Simulation summary

| formula | symmetry | case | theory | remark | result |
|---|---|---|---|---|---|
| elpasolite InNaCs₂Br₆ | - | - | PET-MAD-S 1.6+D3(BJ) (machine-learned potential) | - | isotropic shear modulus μ (Hill approximation) 12.03 GPa; polycrystalline Young's modulus (Hill) 30.17 GPa; C11 41.18 GPa; C12 10.02 GPa; C44 10.11 GPa; Poisson's ratio (Voigt–Reuss–Hill average) 0.254 |
| orthorhombic LaBaNO | Pca2₁ | - | MACE-MPA-0 (machine-learned potential) | doubtful: it relaxed to a cell whose proportions differ from the given one's by over 8% | isotropic shear modulus μ (Hill approximation) 22.15 GPa; polycrystalline Young's modulus (Hill) 59.69 GPa; Poisson's ratio (Voigt–Reuss–Hill average) 0.348; polycrystalline longitudinal sound velocity 4.176 km s⁻¹; polycrystalline transverse sound velocity 2.019 km s⁻¹; Debye temperature from elastic constants 236.2 K |
| In6P2AsSb3 | P3m1 | - | SevenNet-l3i5 (machine-learned potential) | - | isotropic shear modulus μ (Hill approximation) 17.20 GPa; polycrystalline Young's modulus (Hill) 45.50 GPa; C11 66.52 GPa; C12 32.26 GPa; C13 28.55 GPa; C33 73.57 GPa |
| hexagonal ZrHf₃C₂S₂ | P-6m2 | ordered P-6m2 structure with 20% unlike-atom pairs | PET-OMat-S (machine-learned potential) | - | isotropic shear modulus μ (Hill approximation) 120.5 GPa; polycrystalline Young's modulus (Hill) 289.7 GPa; maximum phonon frequency at Γ (simulation cell) 591.4 cm-1; energy relative to the P3m1 ordering -0.068 meV per atom; Poisson's ratio (Voigt–Reuss–Hill average) 0.202; polycrystalline longitudinal sound velocity 5.733 km s⁻¹ |
| monoclinic La₃GeS₂ | C2/m | C2/m site ordering | PET-OMAD-S (machine-learned potential) | - | isotropic shear modulus μ (Hill approximation) 21.51 GPa; polycrystalline Young's modulus (Hill) 58.75 GPa; maximum phonon frequency at Γ (simulation cell) 234.9 cm-1; energy relative to the Immm ordering 7.074 meV per atom; Poisson's ratio (Voigt–Reuss–Hill average) 0.365; polycrystalline longitudinal sound velocity 4.192 km s⁻¹ |
| K4CdAs2 | R-3m | - | r2SCAN | - | isotropic shear modulus μ (Hill approximation) 7.85 GPa; polycrystalline Young's modulus (Hill) 20.26 GPa; C11 28.94 GPa; C12 9.44 GPa; C13 7.41 GPa |
| NbTa3C2 | C2/m | - | PET-MAD-S 1.6 (machine-learned potential) | - | isotropic shear modulus μ (Hill approximation) 103.5 GPa; polycrystalline Young's modulus (Hill) 271.7 GPa; Poisson's ratio (Voigt–Reuss–Hill average) 0.312; polycrystalline longitudinal sound velocity 5.371 km s⁻¹; polycrystalline transverse sound velocity 2.806 km s⁻¹; Debye temperature from elastic constants 388.8 K |
| orthorhombic PdNa₂Se₂ | Cmc2₁ | - | PBEsol | - | isotropic shear modulus μ (Hill approximation) 13.51 GPa; polycrystalline Young's modulus (Hill) 35.87 GPa; Poisson's ratio (Voigt–Reuss–Hill average) 0.327; polycrystalline longitudinal sound velocity 3.366 km s⁻¹; polycrystalline transverse sound velocity 1.706 km s⁻¹ |
| monoclinic Pb₇Sn₂Si | Cm | - | PET-OMAD-S (machine-learned potential) | - | isotropic shear modulus μ (Hill approximation) 12.13 GPa; polycrystalline Young's modulus (Hill) 32.47 GPa; Poisson's ratio (Voigt–Reuss–Hill average) 0.339; polycrystalline longitudinal sound velocity 2.555 km s⁻¹; polycrystalline transverse sound velocity 1.263 km s⁻¹; Debye temperature from elastic constants 126.1 K |
| triclinic HgZn₅S₆ | P1 | - | Stillinger-Weber (force field) | doubtful: it relaxed to a cell whose proportions differ from the given one's by over 8% | isotropic shear modulus μ (Hill approximation) 32.60 GPa; polycrystalline Young's modulus (Hill) 90.97 GPa; Poisson's ratio (Voigt–Reuss–Hill average) 0.395; polycrystalline longitudinal sound velocity 6.092 km s⁻¹; polycrystalline transverse sound velocity 2.535 km s⁻¹; Debye temperature from elastic constants 316.5 K |
| YNaGe2S4 | P2/m | - | PET-MAD-S 1.6 (machine-learned potential) | - | isotropic shear modulus μ (Hill approximation) 38.70 GPa; polycrystalline Young's modulus (Hill) 96.38 GPa; Poisson's ratio (Voigt–Reuss–Hill average) 0.245; polycrystalline longitudinal sound velocity 5.526 km s⁻¹; polycrystalline transverse sound velocity 3.210 km s⁻¹; Debye temperature from elastic constants 382.5 K |
| CoPt2AgAl4 | Pmmm | - | MACE-MPA-0 (machine-learned potential) | - | isotropic shear modulus μ (Hill approximation) 48.55 GPa; polycrystalline Young's modulus (Hill) 132.8 GPa; Poisson's ratio (Voigt–Reuss–Hill average) 0.368; polycrystalline longitudinal sound velocity 4.892 km s⁻¹; polycrystalline transverse sound velocity 2.236 km s⁻¹; Debye temperature from elastic constants 309.8 K |
| monoclinic Cu₂LuLaCa₂Se₆ | Pm | - | SevenNet-l3i5 (machine-learned potential) | - | isotropic shear modulus μ (Hill approximation) 18.51 GPa; polycrystalline Young's modulus (Hill) 49.21 GPa; Poisson's ratio (Voigt–Reuss–Hill average) 0.329; polycrystalline longitudinal sound velocity 3.634 km s⁻¹; polycrystalline transverse sound velocity 1.833 km s⁻¹; Debye temperature from elastic constants 209.3 K |
| cubic PbLi₂Dy | Fm-3m | - | MACE-MPA-0 (machine-learned potential) | - | isotropic shear modulus μ (Hill approximation) 27.00 GPa; polycrystalline Young's modulus (Hill) 60.32 GPa; C11 51.16 GPa; C12 13.79 GPa; C44 34.56 GPa; Poisson's ratio (Voigt–Reuss–Hill average) 0.117 |
| monoclinic RuAsTe | P2₁ | - | PET-OMat-S (machine-learned potential) | - | isotropic shear modulus μ (Hill approximation) 75.99 GPa; polycrystalline Young's modulus (Hill) 188.3 GPa; Poisson's ratio (Voigt–Reuss–Hill average) 0.239; polycrystalline longitudinal sound velocity 5.162 km s⁻¹; polycrystalline transverse sound velocity 3.024 km s⁻¹; Debye temperature from elastic constants 366.4 K |
| tetragonal MgBeO₂ | I-42d | - | r2SCAN | - | isotropic shear modulus μ (Hill approximation) 75.58 GPa; polycrystalline Young's modulus (Hill) 196.7 GPa; C11 265.2 GPa; C12 123.5 GPa; C13 144.3 GPa |